{"compound": "gaseous TeO2Br", "system": "name: bromodioxotellurium", "method": "G0W0@ωB97X-D3(BJ)//ωB97X-D3(BJ)", "remark": "not checked against measurements", "binding energy of the occupied level numbered 13 from the HOMO, degenerate sets counted once [eV]": 14.6, "binding energy of the occupied level numbered 14 from the HOMO, degenerate sets counted once [eV]": 14.9, "binding energy of the occupied level numbered 15 from the HOMO, degenerate sets counted once [eV]": 19.3, "binding energy of the occupied level numbered 16 from the HOMO, degenerate sets counted once [eV]": 19.9, "binding energy of the occupied level numbered 17 from the HOMO, degenerate sets counted once [eV]": 25.3, "binding energy of the occupied level numbered 18 from the HOMO, degenerate sets counted once [eV]": 28.6}
{"compound": "gaseous TaCl4(dmae)", "system": "name: tetrachloro(2-dimethylaminoethoxo)tantalum", "method": "G0W0@ωB97X-D3(BJ)//ωB97X-D3(BJ)", "remark": "not checked against measurements", "binding energy of the occupied level numbered 13 from the HOMO, degenerate sets counted once [eV]": 13.9, "binding energy of the occupied level numbered 14 from the HOMO, degenerate sets counted once [eV]": 13.9, "binding energy of the occupied level numbered 15 from the HOMO, degenerate sets counted once [eV]": 14.0, "binding energy of the occupied level numbered 16 from the HOMO, degenerate sets counted once [eV]": 15.0, "binding energy of the occupied level numbered 17 from the HOMO, degenerate sets counted once [eV]": 15.7, "binding energy of the occupied level numbered 18 from the HOMO, degenerate sets counted once [eV]": 16.4}
{"compound": "gaseous Nb(NtBu)(OH)", "system": "name: (tert-butylimido)(hydroxo)niobium", "method": "G0W0@ωB97X-D3(BJ)//ωB97X-D3(BJ)", "remark": "not checked against measurements; a ground state's spin is unsure", "binding energy of the occupied level numbered 13 from the HOMO, degenerate sets counted once [eV]": 15.0, "binding energy of the occupied level numbered 14 from the HOMO, degenerate sets counted once [eV]": 16.4, "binding energy of the occupied level numbered 15 from the HOMO, degenerate sets counted once [eV]": 17.4, "binding energy of the occupied level numbered 16 from the HOMO, degenerate sets counted once [eV]": 22.1, "binding energy of the occupied level numbered 17 from the HOMO, degenerate sets counted once [eV]": 22.3, "binding energy of the occupied level numbered 18 from the HOMO, degenerate sets counted once [eV]": 26.3}
{"compound": "gaseous IrClBr3", "system": "name: tribromochloroiridium", "method": "G0W0@ωB97X-D3(BJ)//ωB97X-D3(BJ)", "remark": "not checked against measurements; a ground state's spin is unsure", "binding energy of the occupied level numbered 13 from the HOMO, degenerate sets counted once [eV]": 13.8, "binding energy of the occupied level numbered 14 from the HOMO, degenerate sets counted once [eV]": 14.2, "binding energy of the occupied level numbered 15 from the HOMO, degenerate sets counted once [eV]": 14.5, "binding energy of the occupied level numbered 16 from the HOMO, degenerate sets counted once [eV]": 14.8, "binding energy of the occupied level numbered 17 from the HOMO, degenerate sets counted once [eV]": 24.4, "binding energy of the occupied level numbered 18 from the HOMO, degenerate sets counted once [eV]": 24.7}
{"compound": "gaseous AsCl2(NEt2)", "system": "name: dichloro(diethylamino)arsine", "method": "G0W0@ωB97X-D3(BJ)//ωB97X-D3(BJ)", "binding energy of the occupied level numbered 13 from the HOMO, degenerate sets counted once [eV]": 16.6, "binding energy of the occupied level numbered 14 from the HOMO, degenerate sets counted once [eV]": 18.6}
{"compound": "gaseous Ni(CO)3(thf)", "system": "name: tricarbonyl(tetrahydrofuran)nickel", "method": "G0W0@ωB97X-D3(BJ)//ωB97X-D3(BJ)", "remark": "not checked against measurements", "binding energy of the occupied level numbered 13 from the HOMO, degenerate sets counted once [eV]": 15.7, "binding energy of the occupied level numbered 14 from the HOMO, degenerate sets counted once [eV]": 16.2, "binding energy of the occupied level numbered 15 from the HOMO, degenerate sets counted once [eV]": 17.5, "binding energy of the occupied level numbered 16 from the HOMO, degenerate sets counted once [eV]": 18.5, "binding energy of the occupied level numbered 17 from the HOMO, degenerate sets counted once [eV]": 18.8, "binding energy of the occupied level numbered 18 from the HOMO, degenerate sets counted once [eV]": 20.2}
{"compound": "gaseous ZrCl4(py)", "system": "name: tetrachloro(pyridine)zirconium", "method": "G0W0@ωB97X-D3(BJ)//ωB97X-D3(BJ)", "remark": "not checked against measurements", "binding energy of the occupied level numbered 13 from the HOMO, degenerate sets counted once [eV]": 15.0, "binding energy of the occupied level numbered 14 from the HOMO, degenerate sets counted once [eV]": 15.4, "binding energy of the occupied level numbered 15 from the HOMO, degenerate sets counted once [eV]": 15.9, "binding energy of the occupied level numbered 16 from the HOMO, degenerate sets counted once [eV]": 17.2, "binding energy of the occupied level numbered 17 from the HOMO, degenerate sets counted once [eV]": 17.3, "binding energy of the occupied level numbered 18 from the HOMO, degenerate sets counted once [eV]": 18.8}
{"compound": "gaseous VCl3(SMe)", "system": "name: trichloro(methanethiolato)vanadium", "method": "G0W0@ωB97X-D3(BJ)//ωB97X-D3(BJ)", "remark": "not checked against measurements", "binding energy of the occupied level numbered 13 from the HOMO, degenerate sets counted once [eV]": 13.7, "binding energy of the occupied level numbered 14 from the HOMO, degenerate sets counted once [eV]": 13.8, "binding energy of the occupied level numbered 15 from the HOMO, degenerate sets counted once [eV]": 15.7, "binding energy of the occupied level numbered 16 from the HOMO, degenerate sets counted once [eV]": 20.8, "binding energy of the occupied level numbered 17 from the HOMO, degenerate sets counted once [eV]": 24.8, "binding energy of the occupied level numbered 18 from the HOMO, degenerate sets counted once [eV]": 24.9}
{"compound": "gaseous Mo(CF3)F5", "system": "name: pentafluoro(trifluoromethyl)molybdenum", "method": "G0W0@ωB97X-D3(BJ)//ωB97X-D3(BJ)", "remark": "not checked against measurements", "binding energy of the occupied level numbered 13 from the HOMO, degenerate sets counted once [eV]": 24.1, "binding energy of the occupied level numbered 14 from the HOMO, degenerate sets counted once [eV]": 37.0, "binding energy of the occupied level numbered 15 from the HOMO, degenerate sets counted once [eV]": 37.9, "binding energy of the occupied level numbered 16 from the HOMO, degenerate sets counted once [eV]": 38.9}
{"compound": "gaseous MnI(CO)2", "system": "name: dicarbonyliodomanganese", "method": "G0W0@ωB97X-D3(BJ)//ωB97X-D3(BJ)", "remark": "not checked against measurements", "binding energy of the occupied level numbered 13 from the HOMO, degenerate sets counted once [eV]": 16.4, "binding energy of the occupied level numbered 14 from the HOMO, degenerate sets counted once [eV]": 16.6, "binding energy of the occupied level numbered 15 from the HOMO, degenerate sets counted once [eV]": 17.0, "binding energy of the occupied level numbered 16 from the HOMO, degenerate sets counted once [eV]": 19.9, "binding energy of the occupied level numbered 17 from the HOMO, degenerate sets counted once [eV]": 19.9, "binding energy of the occupied level numbered 18 from the HOMO, degenerate sets counted once [eV]": 35.9}
{"compound": "gaseous SiH3(NC4H8)", "system": "name: (pyrrolidino)silane", "method": "G0W0@ωB97X-D3(BJ)//ωB97X-D3(BJ)", "binding energy of the occupied level numbered 13 from the HOMO, degenerate sets counted once [eV]": 18.1, "binding energy of the occupied level numbered 14 from the HOMO, degenerate sets counted once [eV]": 19.3, "binding energy of the occupied level numbered 15 from the HOMO, degenerate sets counted once [eV]": 19.8}
{"compound": "gaseous HfCp2(OH)", "system": "name: bis(cyclopentadienyl)(hydroxo)hafnium", "method": "G0W0@ωB97X-D3(BJ)//ωB97X-D3(BJ)", "remark": "not checked against measurements", "binding energy of the occupied level numbered 13 from the HOMO, degenerate sets counted once [eV]": 17.5, "binding energy of the occupied level numbered 14 from the HOMO, degenerate sets counted once [eV]": 17.9, "binding energy of the occupied level numbered 15 from the HOMO, degenerate sets counted once [eV]": 22.5, "binding energy of the occupied level numbered 16 from the HOMO, degenerate sets counted once [eV]": 26.8, "binding energy of the occupied level numbered 17 from the HOMO, degenerate sets counted once [eV]": 28.8, "binding energy of the occupied level numbered 18 from the HOMO, degenerate sets counted once [eV]": 38.7}
{"compound": "gaseous Cr(CO)5(SMe2)", "system": "name: pentacarbonyl(dimethyl sulfide)chromium", "method": "G0W0@ωB97X-D3(BJ)//ωB97X-D3(BJ)", "remark": "not checked against measurements", "binding energy of the occupied level numbered 13 from the HOMO, degenerate sets counted once [eV]": 15.7, "binding energy of the occupied level numbered 14 from the HOMO, degenerate sets counted once [eV]": 15.8, "binding energy of the occupied level numbered 15 from the HOMO, degenerate sets counted once [eV]": 16.1, "binding energy of the occupied level numbered 16 from the HOMO, degenerate sets counted once [eV]": 16.2, "binding energy of the occupied level numbered 17 from the HOMO, degenerate sets counted once [eV]": 16.5, "binding energy of the occupied level numbered 18 from the HOMO, degenerate sets counted once [eV]": 18.2}
{"compound": "gaseous IrF(CO)2", "system": "name: dicarbonylfluoroiridium", "method": "G0W0@ωB97X-D3(BJ)//ωB97X-D3(BJ)", "remark": "not checked against measurements", "binding energy of the occupied level numbered 13 from the HOMO, degenerate sets counted once [eV]": 19.9, "binding energy of the occupied level numbered 14 from the HOMO, degenerate sets counted once [eV]": 20.7, "binding energy of the occupied level numbered 15 from the HOMO, degenerate sets counted once [eV]": 35.1, "binding energy of the occupied level numbered 16 from the HOMO, degenerate sets counted once [eV]": 35.5}
{"compound": "gaseous Y(iPr-fmd)2", "system": "name: bis(N,N'-diisopropylformamidinato)yttrium", "method": "G0W0@ωB97X-D3(BJ)//ωB97X-D3(BJ)", "remark": "not checked against measurements", "binding energy of the occupied level numbered 13 from the HOMO, degenerate sets counted once [eV]": 13.5, "binding energy of the occupied level numbered 14 from the HOMO, degenerate sets counted once [eV]": 13.7, "binding energy of the occupied level numbered 15 from the HOMO, degenerate sets counted once [eV]": 14.4, "binding energy of the occupied level numbered 16 from the HOMO, degenerate sets counted once [eV]": 14.6, "binding energy of the occupied level numbered 17 from the HOMO, degenerate sets counted once [eV]": 15.1, "binding energy of the occupied level numbered 18 from the HOMO, degenerate sets counted once [eV]": 16.4}
{"compound": "gaseous Mo(cod)(CO)", "system": "name: carbonyl(1,5-cyclooctadiene)molybdenum", "method": "G0W0@ωB97X-D3(BJ)//ωB97X-D3(BJ)", "remark": "not checked against measurements", "binding energy of the occupied level numbered 13 from the HOMO, degenerate sets counted once [eV]": 14.6, "binding energy of the occupied level numbered 14 from the HOMO, degenerate sets counted once [eV]": 15.2, "binding energy of the occupied level numbered 15 from the HOMO, degenerate sets counted once [eV]": 15.5, "binding energy of the occupied level numbered 16 from the HOMO, degenerate sets counted once [eV]": 16.3, "binding energy of the occupied level numbered 17 from the HOMO, degenerate sets counted once [eV]": 17.1, "binding energy of the occupied level numbered 18 from the HOMO, degenerate sets counted once [eV]": 17.4}